| Crystal | Symmetry | Case | Functional | Result | expt. |
|---|---|---|---|---|---|
| TiWC | P3m1, trigonal | P = 10 GPa | PBEsol | density of states within about 0.2 eV of the Fermi level 0.343 states/eV per atom; mean Fermi velocity 2.278 10⁵ m/s | - |
| MnAl | Pm3̄m, cubic | - | revTPSS | density of states within about 0.2 eV of the Fermi level 0.931 states/eV per atom; mean Fermi velocity 2.791 10⁵ m/s; spin polarisation near the Fermi level -82.00 %; largest spin moment on one atom 1.877 μB | MnAl (τ, P4/mmm): ordered moment = 1.94 μB (for Mn) |
| Ti₄PtSi₃ | Pm, monoclinic | - | PBEsol | density of states within about 0.2 eV of the Fermi level 0.798 states/eV per atom | - |
| AuCuSnBi | P3m1, trigonal | - | PBE | density of states within about 0.2 eV of the Fermi level 0.434 states/eV per atom | - |
| Ni₂Bi₂S₃Se₃ | R3, rhombohedral | - | rev-vdW-DF2 | density of states within about 0.2 eV of the Fermi level 0.650 states/eV per atom | - |
| Y2RuFeSi2 | P-4m2 | - | LDA (VWN) | density of states within about 0.2 eV of the Fermi level 0.841 states/eV per atom | - |
| Zn₂GaAl₃ | Pmmm, orthorhombic | P = 3 GPa | SCAN | density of states within about 0.2 eV of the Fermi level 0.352 states/eV per atom | - |
| Au3Ag3Sn2 | Pmm2 | - | PW91 | density of states within about 0.2 eV of the Fermi level 0.267 states/eV per atom | - |
| PtNi₃Si₄ | Pm, monoclinic | -0.75% (001) biaxial strain | r2SCAN | density of states within about 0.2 eV of the Fermi level 0.268 states/eV per atom; energy relative to the unstrained cell 1.521 meV/atom; mean in-plane stress, positive in tension -2.491 GPa | - |
| Li₂FeNiO₄ | I4̄m2, tetragonal | +1.6% (110) biaxial strain | PBEsol | density of states within about 0.2 eV of the Fermi level 0.582 states/eV per atom; spin polarisation near the Fermi level -44.40 %; largest spin moment on one atom 2.879 μB; energy relative to the unstrained cell 2.536 meV/atom; mean in-plane stress, positive in tension 3.774 GPa | - |
| NdIr₃B₂ | P6/mmm, hexagonal | - | SCAN | density of states within about 0.2 eV of the Fermi level 0.135 states/eV per atom; spin polarisation near the Fermi level 19.12 %; largest spin moment on one atom 2.906 μB | - |
| AlB2-type VB2 | P6/mmm | - | optB88-vdW | density of states within about 0.2 eV of the Fermi level 0.424 states/eV per atom; mean Fermi velocity 4.705 10⁵ m/s | - |
| ReRu | P3̄m1, trigonal | - | PBEsol | density of states within about 0.2 eV of the Fermi level 0.749 states/eV per atom; mean Fermi velocity 5.729 10⁵ m/s | - |
| HfSTe | P-3m1 | - | PBE+D3(BJ) | density of states within about 0.2 eV of the Fermi level 0.388 states/eV per atom | - |
| K₂WTlF₆ | Fm3̄m, cubic | - | rev-vdW-DF2 | density of states within about 0.2 eV of the Fermi level 1.548 states/eV per atom | - |
| W2PdNi | Pmmm | - | PBE | density of states within about 0.2 eV of the Fermi level 0.970 states/eV per atom; mean Fermi velocity 3.346 10⁵ m/s | - |